Simulation summary

Calculations on tellurium on the arsenic site next to an arsenic vacancy (Te_As–V_As) in AlAs (q = 0) with r²SCAN (remark: such values missed their lab check; one k-point can split like atoms by about 0.3 eV) yield an initial-state As 3d binding-energy shift from the perfect crystal (one atom 6.1 Å from the defect's centre) of 0.14 eV.